At the DFT (PBE) level, orthorhombic HfSnS₄ (Cmmm) (at 3 gigapascals) shows a density of states within about 0.2 eV of the Fermi level of 0.070 states/eV per atom.